DFT results

rev-vdW-DF2//r²SCAN+rVV10 predicts that the reaction Ru(cymene)(chd·H)* + H2 → RuH(cymene)* + chd·H2 on Ru(cymene)(chd)-dosed a-SiO2, 4.1 OH/nm², i.e. O-H* + Ru(cymene)(chd) → O-Ru(cymene)(chd·H)* (lateral cell area: 1.45 nm²) (remark: not checked against measurements; a higher saddle may lie on the way; a lower path may exist; a structure isn't fully relaxed; one patch of a glass that a learned potential made; the precursor's own reaction is doubtful; the slab has a lower form) has an activation barrier (from the adsorbed state) of 1.40 eV and a transition-state energy (relative to the separated reactants) of 1.26 eV. r²SCAN+rVV10 gives the reaction MoF6 → MoF5* + F* on hydroxylated hexagonal La2O3(0001) (10.0 OH/nm²) (lateral cell area: 1.20 nm²) (remark: other bonds change too; the slab has a lower form; the surface has many forms, and lower ones may exist) a length of the new Mo-O bond in the product of 1.73 Å and a length of the new F-La bond in the product of 2.69 Å. rev-vdW-DF2//r²SCAN+rVV10 gives (2,4-dimethylpentadienyl)(ethylcyclopentadienyl)ruthenium adsorbed on uncovered cubic TaN(100) in a distorted form (lateral cell area: 1.54 nm²) (remark: not checked against measurements; crowded by its periodic images; its electronic state is in doubt; the adsorbed molecule has a nearly broken bond; the ideal slab's distortion is peculiar to this cell) a molecular adsorption energy (negative if bound) of -2.86 eV. transition-state theory on rev-vdW-DF2//r²SCAN+rVV10 predicts that the reaction Rh(acac)3 → C15H20O6Rh* + H* (by C-H scission; Rh(acac)3 = tris(acetylacetonato)rhodium) on clean Cu(111) (surface cell area 1.48 nm², p = 10 Pa) (remark: this method missed its lab check on sticking probabilities; a lower, reacted state exists; assumes that the H is carried off) has a log10 of the net rate per site in s⁻¹, ignoring competing reactions (150 °C) of -6.1, a log10 of the net rate per site in s⁻¹, ignoring competing reactions (250 °C) of -5.6, a log10 of the net rate per site in s⁻¹, ignoring competing reactions (350 °C) of -5.2 and a log10 of the net rate per site in s⁻¹, ignoring competing reactions (450 °C) of -4.8. rev-vdW-DF2//r²SCAN+rVV10 predicts that the reaction HfCp(OMe)3 → Hf(C5H5)(OMe)2* + OMe* (HfCp(OMe)3 = (cyclopentadienyl)trimethoxohafnium) on non-crystalline RuO2 skin on Ru(0001) carrying 3.8 OH groups per nm² (native oxide of ruthenium, modelled) (lateral cell area: 1.57 nm²) (remark: r2SCAN+rVV10 missed its lab check on barriers; its electronic state is in doubt; one patch of a glass that a learned potential made; the saddle may be that of another motion) has a transition-state energy (relative to the separated reactants) of -0.45 eV. transition-state theory on r²SCAN+rVV10 gives bis(acetylacetonato)dioxomolybdenum adsorbed on a full inhibitor layer of acetylacetone (enol) (bound by Hacac → C5H7O2* + ½ H2; 2.7 per nm²) on clean W(110) (surface cell area 1.48 nm², p = 10 Pa) (remark: not checked against measurements; with estimated vibrations) a log10 of the equilibrium fractional coverage by the intact molecule, ignoring reactions (250 °C) of -6.7. transition-state theory on r²SCAN+rVV10 gives the reaction O-H* + HfCl4 → O-HfCl3* + HCl at a full inhibitor layer of hexafluoroacetylacetone (enol) (bound by Hhfac + OH* → C5HO2F6* + H2O; 2.5 per nm²), less one molecule per cell, on amorphous HfO2 surface with an OH density of 6.7 nm⁻² (surface cell area 1.19 nm², p = 10 Pa) (remark: not checked against measurements; one patch of a glass that a learned potential made; the reference layer relaxed to a lower form; with estimated vibrations) a log10 of the net rate per site in s⁻¹, ignoring competing reactions (150 °C) of 2.1, a log10 of the net rate per site in s⁻¹, ignoring competing reactions (250 °C) of 4.0 and a log10 of the net rate per site in s⁻¹, ignoring competing reactions (350 °C) of 4.1. transition-state theory on rev-vdW-DF2//r²SCAN+rVV10 predicts that H2 adsorbed on Ru(chd)(CO)2*-decorated amorphous Al2O3 (7.2 OH per nm²), made by Ru(chd)(CO)3 → Ru(chd)(CO)2* + CO (lateral cell area: 1.11 nm²) (remark: not checked against measurements; one patch of a glass that a learned potential made; the slab has a lower form) has a log10 of the rate constant of molecular desorption in s⁻¹ (450 °C) of 13.2. r²SCAN+rVV10 predicts that the reaction [C4H9S]* + Ru(acac)2(CO)2 → [C4H9S]Ru(acac)2(CO)* + CO (Ru(acac)2(CO)2 = bis(acetylacetonato)dicarbonylruthenium) at a full inhibitor layer of butanethiol (bound by BuSH → C4H9S* + ½ H2; 5.6 per nm²), less one molecule per cell, on TiN(100) (clean surface) (lateral cell area: 1.78 nm²) (remark: not checked against measurements; the reference layer relaxed to a lower form) has a reaction energy (from the separated reactants to the separated products) of 3.23 eV. HSE06-D3(BJ)//r²SCAN+rVV10 predicts that the reaction Si-H* + MoOCl4 → Si-Cl* + MoHOCl3 on Si(110), with one H on each top Si atom (1.25 nm² cell) (remark: not checked against measurements; the gaseous product is hardly bound there) has a reaction energy (from the separated reactants to the adsorbed products) of -0.42 eV. r²SCAN+rVV10 predicts that dicarbonyl(methylcyclopentadienyl)(nitrosyl)molybdenum adsorbed on a full inhibitor layer of aniline (bound by aniline → C6H6N* + ½ H2; 2.6 per nm²), less one molecule per cell, on clean Mo(110) (lateral cell area: 1.54 nm²) (remark: the adsorbed molecule has taken so much charge that it has all but reacted) has a shortest distance from the molecule's C to the surface's Mo of 2.11 Å, a shortest distance from the molecule's Mo to the surface's Mo of 2.68 Å, a shortest distance from the molecule's N to the surface's Mo of 1.98 Å, a height of the precursor's Mo above the undisturbed layer's top heavy atom of 0.0 Å and a net Bader charge of the adsorbed molecule of -3.06 e. r²SCAN+rVV10 predicts that bis(cyclopentadienyl)ruthenium adsorbed on clean Ir(111) (lateral cell area: 1.02 nm²) (remark: crowded by its periodic images; the adsorbed molecule has a nearly broken bond) has a shortest distance from the molecule's Ru to the surface's Ir of 2.49 Å, a shortest distance from the molecule's C to the surface's Ir of 2.10 Å, an elongation of the molecule's most stretched Ru-C bond on adsorption of 109 % and a net Bader charge of the adsorbed molecule of 0.16 e. r²SCAN+rVV10 gives the reaction O-[C3H9Si]* + Hf(NMe2)4 → O-Hf(NMe2)3* + [C3H9Si]NMe2 (Hf(NMe2)4 = tetrakis(dimethylamido)hafnium) at a full inhibitor layer of (dimethylamino)trimethylsilane (bound by SiMe3(NMe2) + H* → SiC3H9* + C2H7N; 2.8 per nm²), less one molecule per cell, on hydroxylated wurtzite ZnO(0001), with 5.6 bridging OH per nm² (1.44 nm² cell) (remark: not checked against measurements; the polar slab has an unscreened field) a reaction energy (from the separated reactants to the adsorbed products) of -0.70 eV and a reaction energy (from the separated reactants to the separated products) of -1.28 eV. transition-state theory on rev-vdW-DF2//r²SCAN+rVV10 (no better than guessing on published processes) gives the initial uptake of diethylzinc with no inhibitor on bare TiN(100) versus amorphous HfO2 with 6.7 OH per nm² (precursor at 10 Pa) (remark: this method missed its lab check on sticking probabilities; first steps on ideal surfaces, not a film's selectivity; one patch of a glass that a learned potential made; the limits are for a further step that takes 1 s or no time; this approach missed its lab check on selectivity; uptake on TiN(100) may be too high) a lower limit of log10 of the uptake rate on TiN(100) over that on HfO2 (150 °C) of -11.2, a lower limit of log10 of the uptake rate on TiN(100) over that on HfO2 (250 °C) of -8.9, a lower limit of log10 of the uptake rate on TiN(100) over that on HfO2 (350 °C) of -7.4, a upper limit of log10 of the uptake rate on TiN(100) over that on HfO2 (150 °C) of -4.8, a upper limit of log10 of the uptake rate on TiN(100) over that on HfO2 (250 °C) of -3.6 and a upper limit of log10 of the uptake rate on TiN(100) over that on HfO2 (350 °C) of -2.8. transition-state theory on optB88-vdW//r²SCAN+rVV10 gives the reaction O-H* + HfCp(NMe2)3 → O-Hf(NMe2)3* + CpH (HfCp(NMe2)3 = (cyclopentadienyl)tris(dimethylamido)hafnium) on w-CoO(0001) with a bridging OH density of 5.7 × 10¹⁴ cm⁻² (Co native oxide model) (surface cell area 1.40 nm², p = 10 Pa) (remark: r2SCAN+rVV10 missed its lab check on sticking probabilities; a higher saddle may lie on the way; a lower path may exist; includes a rearrangement of the surface; this method nearly closes the oxide's gap; with estimated vibrations) a log10 of the net rate per site in s⁻¹, ignoring competing reactions (150 °C) of 2.7, a log10 of the net rate per site in s⁻¹, ignoring competing reactions (250 °C) of 1.0, a log10 of the net rate per site in s⁻¹, ignoring competing reactions (350 °C) of -0.2 and a log10 of the net rate per site in s⁻¹, ignoring competing reactions (450 °C) of -1.0. transition-state theory on r²SCAN+rVV10 predicts that the reaction C3H8ClSi* + H2O → SiMe3Cl + OH* at a full inhibitor layer of chlorotrimethylsilane (bound by SiMe3Cl → SiC3H8Cl* + ½ H2; 2.5 per nm²) on clean Ru(0001) (surface cell area 1.57 nm², p = 10 Pa) (remark: this method missed its lab check on layers' densities and losses; a barrierless path may exist; a higher saddle may lie on the way; includes a rearrangement of the surface; other bonds change too; some of the layer's molecules broke further as it was packed; the loss may only thin the layer) has a log10 of the net rate per site in s⁻¹, ignoring competing reactions (150 °C) of 3.6, a log10 of the net rate per site in s⁻¹, ignoring competing reactions (250 °C) of 3.1, a log10 of the net rate per site in s⁻¹, ignoring competing reactions (350 °C) of 2.8 and a log10 of the net rate per site in s⁻¹, ignoring competing reactions (450 °C) of 2.5.